Calculated properties

[r2SCAN-D4//rev-vdW-DF2] sublimation Ga2(C2H4S2)2(Me)2(s) → Ga2(C2H4S2)2(Me)2(g) (C2H4S2 has SMILES [S-]CC[S-]), molecular crystal in the P-1 structure, primitive cell of 1 formula unit (remark: the same calculation in rev-vdW-DF2 missed its lab check on differences between like compounds; a free molecule has an imaginary mode): static sublimation energy (no vibrations) = 132.5 kJ/mol, sublimation enthalpy at 298 K = 125.7 kJ/mol, D4 dispersion part of the static sublimation energy = 73.9 kJ/mol
[r2SCAN-D4//rev-vdW-DF2] solid Zr(C11H19NSi)Cl2 (C11H19NSi has SMILES CC(C)(C)[N-][Si](C)(C)c1ccc[cH-]1), molecular crystal, space group P-1, 2 formula units per primitive cell, hypothetical packing copied from the Ti analogue, an ordered model of a disordered crystal (remark: the same calculation in rev-vdW-DF2 missed its lab check on differences between like compounds): static sublimation energy (no vibrations) = 90.6 kJ/mol, sublimation enthalpy at 298 K (estimated as the static energy minus 2RT) = 85.7 kJ/mol, D4 dispersion part of the static sublimation energy = 58.5 kJ/mol
[rev-vdW-DF2] the sublimation W2Br8S2(s) → W2Br8S2(g), molecular crystal, space group P21/c, 2 formula units per primitive cell (remark: this method missed its lab check on differences between like compounds; this functional's sublimation energies depend on the pseudopotentials): static sublimation energy (no vibrations) = 172.7 kJ/mol, sublimation enthalpy at 298 K = 167.7 kJ/mol, energy to separate the crystal into unrelaxed molecules = 174.7 kJ/mol, energy change of a free molecule on relaxing from its shape in the crystal = -2.0 kJ/mol
[r2SCAN-D4//rev-vdW-DF2] solid Ru(C14H20Si2) (C14H20Si2 has SMILES C[Si](C)(c1ccc[cH-]1)[Si](C)(C)[c-]1cccc1), molecular solid, P21/c, 4 f.u. per primitive cell, assumed isostructural with the osmium analogue (remark: the same calculation in rev-vdW-DF2 missed its lab check on differences between like compounds): static sublimation energy (no vibrations) = 104.3 kJ/mol, sublimation enthalpy at 298 K (estimated as the static energy minus 2RT) = 99.3 kJ/mol, D4 dispersion part of the static sublimation energy = 70.1 kJ/mol
[r2SCAN-D4//rev-vdW-DF2] solid Ni(C4H7N2O2)2 (C4H7N2O2 has SMILES CC(=N[O-])C(C)=NO), molecular crystal, space group C2/c (remark: the same calculation in rev-vdW-DF2 missed its lab check on differences between like compounds; the crystal has an imaginary mode): static sublimation energy (no vibrations) = 150.9 kJ/mol, sublimation enthalpy at 298 K = 144.8 kJ/mol, D4 dispersion part of the static sublimation energy = 73.9 kJ/mol
[r2SCAN+rVV10//rev-vdW-DF2] solid In(C6H13O)3(C7H10N2) (C6H13O has SMILES CCC(C)([O-])CC, C7H10N2 has SMILES CN(C)c1ccncc1), molecular solid crystallizing in P21/c, primitive cell containing 4 formula units (remark: the same calculation in rev-vdW-DF2 missed its lab check on differences between like compounds): static sublimation energy (no vibrations) = 208.5 kJ/mol, sublimation enthalpy at 298 K (estimated as the static energy minus 2RT) = 203.5 kJ/mol
[rev-vdW-DF2] solid Hf(hmds)(C5H5)Cl2, molecular solid, P-1, 2 f.u. per primitive cell, assumed isostructural with the titanium analogue (remark: this method missed its lab check on differences between like compounds; this functional's sublimation energies depend on the pseudopotentials): static sublimation energy (no vibrations) = 121.7 kJ/mol, sublimation enthalpy at 298 K (estimated as the static energy minus 2RT) = 116.7 kJ/mol, energy to separate the crystal into unrelaxed molecules = 126.1 kJ/mol, energy change of a free molecule on relaxing from its shape in the crystal = -4.5 kJ/mol
[PBE0-D4//rev-vdW-DF2] sublimation Ga2(C7H8NO)2(Me)4(s) → Ga2(C7H8NO)2(Me)4(g) (C7H8NO has SMILES CC([O-])c1ccccn1), molecular solid crystallizing in P2/c, primitive cell containing 2 formula units (remark: the same calculation in rev-vdW-DF2 missed its lab check on differences between like compounds): static sublimation energy (no vibrations) = 146.3 kJ/mol, sublimation enthalpy at 298 K (estimated as the static energy minus 2RT) = 141.4 kJ/mol, D4 dispersion part of the static sublimation energy = 159.8 kJ/mol
[rev-vdW-DF2] solid Co(C5Me5)(cod), molecular solid crystallizing in P21/c, primitive cell containing 4 formula units (remark: this method missed its lab check on differences between like compounds; this functional's sublimation energies depend on the pseudopotentials): static sublimation energy (no vibrations) = 111.0 kJ/mol, sublimation enthalpy at 298 K (estimated as the static energy minus 2RT) = 106.0 kJ/mol, energy to separate the crystal into unrelaxed molecules = 114.1 kJ/mol, energy change of a free molecule on relaxing from its shape in the crystal = -3.1 kJ/mol
[r2SCAN+rVV10//rev-vdW-DF2] solid Ru(C5H4Cl)(C5H5) (C5H4Cl has SMILES Clc1cc[cH-]c1), molecular crystal, space group P21/c, 8 formula units per primitive cell, hypothetical packing copied from the Fe analogue, an ordered model of a disordered crystal (remark: the same calculation in rev-vdW-DF2 missed its lab check on differences between like compounds): static sublimation energy (no vibrations) = 93.0 kJ/mol, sublimation enthalpy at 298 K (estimated as the static energy minus 2RT) = 88.0 kJ/mol
[rev-vdW-DF2] sublimation 1/2 Cu2(iPr-guan)2(s) → CuC9H20N3(g), molecular solid, space group C2221, 2 formula units in the primitive cell (remark: this method missed its lab check on differences between like compounds; this functional's sublimation energies depend on the pseudopotentials): static sublimation energy (no vibrations) = 287.9 kJ/mol, sublimation enthalpy at 298 K = 281.2 kJ/mol
[rev-vdW-DF2] solid Zn(C10H18NO)2 (C10H18NO has SMILES CCC(CC)N=C(C)C=C(C)[O-]), molecular solid crystallizing in P21/c, primitive cell containing 4 formula units (remark: this method missed its lab check on differences between like compounds; this functional's sublimation energies depend on the pseudopotentials): static sublimation energy (no vibrations) = 141.3 kJ/mol, sublimation enthalpy at 298 K (estimated as the static energy minus 2RT) = 136.3 kJ/mol, energy to separate the crystal into unrelaxed molecules = 149.4 kJ/mol, energy change of a free molecule on relaxing from its shape in the crystal = -8.1 kJ/mol
[PBE0-D4//rev-vdW-DF2] sublimation Ti2(C6H15NSi)2(NMe2)4(s) → Ti2(C6H15NSi)2(NMe2)4(g) (C6H15NSi has SMILES CC(C)(C)[Si](C)(C)[N-2]), molecular solid crystallizing in P21/c, primitive cell containing 2 formula units (remark: the same calculation in rev-vdW-DF2 missed its lab check on differences between like compounds): static sublimation energy (no vibrations) = 120.8 kJ/mol, sublimation enthalpy at 298 K = 117.7 kJ/mol, D4 dispersion part of the static sublimation energy = 146.8 kJ/mol
[r2SCAN+rVV10//rev-vdW-DF2] solid C12H32N4Si (SMILES CC(C)N[Si](NC(C)C)(NC(C)C)NC(C)C), molecular crystal, space group C2, 1 formula unit per primitive cell (remark: the same calculation in rev-vdW-DF2 missed its lab check on differences between like compounds): static sublimation energy (no vibrations) = 138.5 kJ/mol, sublimation enthalpy at 298 K = 132.7 kJ/mol
[rev-vdW-DF2] solid Zn(tmeda)(C3F5O2)(Et) (C3F5O2 has SMILES O=C([O-])C(F)(F)C(F)(F)F), molecular crystal, space group P21/c, 4 formula units per primitive cell (remark: this method missed its lab check on differences between like compounds; this functional's sublimation energies depend on the pseudopotentials): static sublimation energy (no vibrations) = 127.5 kJ/mol, sublimation enthalpy at 298 K (estimated as the static energy minus 2RT) = 122.6 kJ/mol, energy to separate the crystal into unrelaxed molecules = 139.1 kJ/mol, energy change of a free molecule on relaxing from its shape in the crystal = -11.6 kJ/mol
[r2SCAN-D4//rev-vdW-DF2] sublimation Sn3(Me)6S3(s) → Sn3(Me)6S3(g), molecular solid crystallizing in P21/c, primitive cell containing 8 formula units (remark: the same calculation in rev-vdW-DF2 missed its lab check on differences between like compounds): static sublimation energy (no vibrations) = 108.1 kJ/mol, sublimation enthalpy at 298 K (estimated as the static energy minus 2RT) = 103.2 kJ/mol, D4 dispersion part of the static sublimation energy = 66.7 kJ/mol